DFT results

Q: What does r²SCAN give for half-Heusler MgCuSb?
A: The exothermicity of reaction with solid S is 2.34 eV per S atom and the weight gain in the first step of sulfur uptake is 15.3 %.

Q: What does r²SCAN give for tetragonal TaMoN in No. 129?
A: The exothermicity of reaction with solid S is 1.49 eV per S atom and the weight gain in the first step of sulfur uptake is 22.0 %.

Q: What does r²SCAN give for orthorhombic ZrCuSn in No. 62?
A: The exothermicity of reaction with solid S is 2.45 eV per S atom and the weight gain in the first step of sulfur uptake is 5.9 %.

Task: estimate the r²SCAN result for hexagonal MoNiP in No. 189.
Answer: exothermicity of reaction with solid S 1.25 eV per S atom and weight gain in the first step of sulfur uptake 11.5 %

Task: estimate the r²SCAN result for tetragonal Fe4Ni15Rh in No. 123 (remark: the crystal is unstable).
Answer: exothermicity of reaction with solid S 1.355 eV per S atom

Task: estimate the r²SCAN result for cubic Cu7Si in No. 225.
Answer: exothermicity of reaction with solid S 1.01 eV per S atom and weight gain in the first step of sulfur uptake 23.7 %

Task: estimate the r²SCAN result for cubic HfMo2 in No. 227.
Answer: exothermicity of reaction with solid S 2.88 eV per S atom and weight gain in the first step of sulfur uptake 8.7 %

Q: What does r²SCAN give for orthorhombic MoNiSi in No. 62 (remark: the crystal is unstable)?
A: The exothermicity of reaction with solid S is 1.26 eV per S atom.

Task: estimate the r²SCAN result for Fe5CoGa2 in Pbam (remark: the crystal is unstable).
Answer: exothermicity of reaction with solid S 1.843 eV per S atom

Q: What does r²SCAN give for Co2N in Pnnm (remark: the crystal is unstable)?
A: The exothermicity of reaction with solid S is 1.31 eV per S atom.

Q: What does r²SCAN give for FeCo4 in I4/m?
A: The exothermicity of reaction with solid S is 1.03 eV per S atom and the weight gain in the first step of sulfur uptake is 29.3 %.

Task: estimate the r²SCAN result for tetragonal Mo5As4 in No. 87.
Answer: exothermicity of reaction with solid S 1.29 eV per S atom and weight gain in the first step of sulfur uptake 19.2 %